r2SCAN+U shifted to the HSE06 gap predicts that Rb2CrO3 (C2/c) has a n (λ = 589 nm, E at 21° to a) of 1.77, a b-axis refractive index at 589 nm of 1.91 and a refractive index (589 nm, 27° from c) of 1.92.

r2SCAN shifted to the HSE06 gap gives Pr3TaO7 (Cmcm) a refractive index at 589 nm for light polarized along a of 2.10, a b-axis refractive index at 589 nm of 2.09 and a refractive index along the c axis at 589 nm of 2.08.

r2SCAN+rVV10 shifted to the HSE06 gap gives Bi3SbSe3 (P21/m) a refractive index (589 nm, 15° from c) of 2.11, a b-axis refractive index at 589 nm of 2.78 and a n (λ = 589 nm, E at 13° to a) of 3.11.

r2SCAN+rVV10 shifted to the HSE06 gap gives Cs2CeGdS4 (P-3m1) a RI at 589 nm (polarization ⊥ c) of 2.11 and a refractive index along the c axis at 589 nm of 2.04.

r2SCAN shifted to the HSE06 gap predicts that CaRhF5 (C2/c) has a b-axis refractive index at 589 nm of 1.58, an index of refraction for 589 nm light polarized perpendicular to the bc-plane of 1.60 and a refractive index along the c axis at 589 nm of 1.70.

r2SCAN shifted to the HSE06 gap predicts that Zn3ScAlO6 (R3m) has a RI at 589 nm (polarization ⊥ c) of 1.91 and a refractive index along the c axis at 589 nm of 1.89.

r2SCAN shifted to the HSE06 gap predicts that K3Ca2NpO6 (C2/m) has a RI at 589 nm (close to the ab-plane normal) of 1.78, a n (λ = 589 nm, E at 7° to a) of 1.83 and a b-axis refractive index at 589 nm of 1.84.

r2SCAN+U shifted to the HSE06 gap predicts that MnFeV4O12 (C2) has a refractive index (589 nm, 10° from c) of 2.26, a refractive index (589 nm, nearly ⊥ bc plane) of 2.48 and a b-axis refractive index at 589 nm of 2.63.

r2SCAN+rVV10 shifted to the HSE06 gap gives Al4(P2S6)3 (C2) a RI (λ = 589 nm, ⊥ ab plane) of 2.29, a refractive index at 589 nm for light polarized along a of 2.71 and a b-axis refractive index at 589 nm of 2.72.

r2SCAN+U shifted to the HSE06 gap predicts that TiOF (P4_12_12) has a RI at 589 nm (polarization ⊥ c) of 1.97 and a refractive index along the c axis at 589 nm of 1.93.

r2SCAN+rVV10 shifted to the HSE06 gap gives Ca2LaPaSe6 (R3) a RI at 589 nm (polarization ⊥ c) of 2.61 and a refractive index along the c axis at 589 nm of 2.63.

r2SCAN+rVV10 shifted to the HSE06 gap gives Tl2Cr2TiSe6 (C2/m) a n (λ = 589 nm, E at 29° to a) of 3.52, a refractive index (589 nm, 44° from c) of 3.64 and a b-axis refractive index at 589 nm of 3.90.

r2SCAN+rVV10 shifted to the HSE06 gap gives Tl2SrMgCl6 (R-3) a RI at 589 nm (polarization ⊥ c) of 1.89 and a refractive index along the c axis at 589 nm of 1.87.

r2SCAN+U shifted to the HSE06 gap gives Li7Co5O12 (P-1) a refractive index (589 nm, 13° from c) of 2.35, a RI at 589 nm (vibration direction 61° from b) of 2.58 and a n (λ = 589 nm, E at 30° to a) of 2.65.

r2SCAN+rVV10 shifted to the HSE06 gap predicts that Sn3O2F2 (Pnma) has a refractive index at 589 nm for light polarized along a of 2.16, a b-axis refractive index at 589 nm of 2.08 and a refractive index along the c axis at 589 nm of 2.19.

r2SCAN shifted to the HSE06 gap predicts that KGd2AgS4 (Cmcm) has a refractive index at 589 nm for light polarized along a of 2.54, a b-axis refractive index at 589 nm of 2.46 and a refractive index along the c axis at 589 nm of 2.57.

r2SCAN shifted to the HSE06 gap predicts that CaGdAl3O7 (P2_1) has a n (λ = 589 nm, E at 4° to a) of 1.74, a b-axis refractive index at 589 nm of 1.75 and a RI at 589 nm (close to the ab-plane normal) of 1.75.

r2SCAN+rVV10 shifted to the HSE06 gap predicts that C10H12N2 (P21/c) has a b-axis refractive index at 589 nm of 1.70, a n (λ = 589 nm, E at 3° to a) of 1.76 and a RI at 589 nm (close to the ab-plane normal) of 1.90.

r2SCAN shifted to the HSE06 gap gives PbPd2Pa2S6 (P-1) a RI at 589 nm (vibration direction 61° from b) of 3.42, a refractive index (589 nm, 23° from c) of 3.95 and a n (λ = 589 nm, E at 35° to a) of 3.78.

r2SCAN shifted to the HSE06 gap gives HgZn(SeCN)4 (I-4) a RI at 589 nm (polarization ⊥ c) of 2.16 and a refractive index along the c axis at 589 nm of 2.00.

r2SCAN+U shifted to the HSE06 gap predicts that FeWO4 (Pbcn) has a refractive index at 589 nm for light polarized along a of 2.56, a b-axis refractive index at 589 nm of 2.40 and a refractive index along the c axis at 589 nm of 2.69. Experimentally, FeWO4 (ferberite) has a refractive index of 2.4 (at 671 nm, Li line). Experimentally, FeWO4 (ferberite, P2/c) has a refractive index of 2.4 (at 671 nm).

r2SCAN+rVV10 shifted to the HSE06 gap predicts that LiScP2S6 (P-31c) has a RI at 589 nm (polarization ⊥ c) of 2.61 and a refractive index along the c axis at 589 nm of 2.32.

r2SCAN shifted to the HSE06 gap gives CaSbF5 (P2_1/c) a RI (λ = 589 nm, ⊥ ab plane) of 1.59, a refractive index at 589 nm for light polarized along a of 1.65 and a b-axis refractive index at 589 nm of 1.66.

r2SCAN shifted to the HSE06 gap gives Ba4RhIr2O10 (Cmc21) a refractive index at 589 nm for light polarized along a of 2.44, a b-axis refractive index at 589 nm of 4.25 and a refractive index along the c axis at 589 nm of 4.56.

r2SCAN shifted to the HSE06 gap + SOC gives Na3Sr3BiSb2 (P-62m) a RI at 589 nm (polarization ⊥ c) of 4.07 and a refractive index along the c axis at 589 nm of 3.48.

r2SCAN shifted to the HSE06 gap predicts that BaB4O6F2 (P2_1/c) has a b-axis refractive index at 589 nm of 1.54, a n (λ = 589 nm, E at 7° to a) of 1.60 and a RI at 589 nm (close to the ab-plane normal) of 1.61.

r2SCAN+rVV10 shifted to the HSE06 gap predicts that OsBr2Cl6 (P2_1/c) has a b-axis refractive index at 589 nm of 2.41, a refractive index (589 nm, nearly ⊥ bc plane) of 2.34 and a refractive index (589 nm, 8° from c) of 2.76.

r2SCAN+U+rVV10 shifted to the HSE06 gap gives Ag2CoCl4 (I-42m) a RI at 589 nm (polarization ⊥ c) of 1.94 and a refractive index along the c axis at 589 nm of 1.83.

r2SCAN+U shifted to the HSE06 gap predicts that V2O3 (P-1) has a RI at 589 nm (vibration direction 57° from b) of 2.28, a RI (λ = 589 nm, ⊥ ab plane) of 2.56 and a n (λ = 589 nm, E at 28° to a) of 2.80.

r2SCAN shifted to the HSE06 gap gives Ca2AlVO6 (P21/c) a refractive index (589 nm, nearly ⊥ bc plane) of 2.51, a b-axis refractive index at 589 nm of 2.52 and a refractive index (589 nm, 10° from c) of 2.52.

r2SCAN+U shifted to the HSE06 gap predicts that FeIn2O4 (I4_1/amd) has a RI at 589 nm (polarization ⊥ c) of 2.07 and a refractive index along the c axis at 589 nm of 2.06.

r2SCAN+rVV10 shifted to the HSE06 gap gives C22H18CoN2O10 (P-1) a n (λ = 589 nm, E at 15° to a) of 1.60, a refractive index (589 nm, 52° from c) of 1.89 and a RI at 589 nm (vibration direction 35° from b) of 2.18.